Calculated properties

## BaSr₂Ca₉ [P4/mmm, tetragonal]
r2SCAN results
nearest neighbours (Ca–Ca): 4.03 Å
nearest neighbours (Sr–Ca): 4.03 Å
nearest neighbours (Ba–Ca): 4.05 Å